Simulation summary

When a Zr atom (bonded to 6 O at 1.99 to 2.43 Å and 1 Pt at 3.26 Å; 2.9 Å into the amorphous ZrO2 from the electrode's outer plane) in a stack of Pt/a-ZrO₂/Pt junction with (111)-oriented electrodes is calculated with LAK ΔSCF on r2SCAN geometries (remark: atoms' shifts narrowly missed their lab check; one small model of the interface; the oxide's binding energies are probably too high), the EB^F(Zr 3d, solid) − EB^V(Zr 3d, ZrF₄ gas) is -9.98 eV.
We ran LAK ΔSCF on r2SCAN geometries on a Zr atom (bonded to 8 O at 2.08 to 2.51 Å; 2.1 Å from the defect's centre; 3.1 Å into the monoclinic ZrO2(010) from the electrode's outer plane) at an O vacancy (2.0 Å into the monoclinic ZrO2(010) from the electrode's outer plane) in a stack of TiN(001)/m-ZrO₂(010)/TiN(001) (+5.5 O/nm²) (remark: atoms' shifts narrowly missed their lab check; one small model of the interface; includes a wider rearrangement of the stack; atoms move off their sites; the defect has rebonded away from its first site; a final state screened by an electron from the metal, up to 1 eV under the poorly screened one; the oxide's binding energies are probably too high) and found that its EB^F(Zr 3d, solid) − EB^V(Zr 3d, ZrF₄ gas) is -8.76 eV.
We ran PBEsol ΔSCF on r2SCAN geometries on a Zr atom (bonded to 6 O at 2.06 to 2.38 Å; 2.1 Å from the defect's centre; 2.8 Å into the orthorhombic Hf0.5Zr0.5O2 from the electrode's outer plane that the polarization points away from) at an O vacancy (3.8 Å into the orthorhombic Hf0.5Zr0.5O2 from the electrode's outer plane that the polarization points away from) in a stack of TiN(111)/orthorhombic Hf₀.₅Zr₀.₅O₂/TiN(111) stack with 5.6 additional O atoms per nm² (remark: atoms' shifts narrowly missed their lab check; one small model of the interface; the oxide has a head-to-head domain wall; a final state screened by an electron from the metal, up to 1 eV under the poorly screened one; the oxide's binding energies are probably too high) and found that its EB^F(Zr 3d, solid) − EB^V(Zr 3d, ZrF₄ gas) is -9.30 eV.
When a Zr atom (bonded to 7 O at 1.99 to 2.52 Å; 3.1 Å into the orthorhombic Hf0.5Zr0.5O2 from the electrode's outer plane that the polarization points towards) in a stack of orthorhombic Hf₀.₅Zr₀.₅O₂ capacitor with W(001) electrodes and 6.0 excess oxygen atoms per nm² is calculated with r2SCAN ΔSCF (remark: atoms' shifts narrowly missed their lab check; one small model of the interface; the stack has a lower, rebuilt form; a final state screened by an electron from the metal, up to 1 eV under the poorly screened one; the oxide's binding energies are probably too high), the EB^F(Zr 3d, solid) − EB^V(Zr 3d, ZrF₄ gas) is -9.44 eV.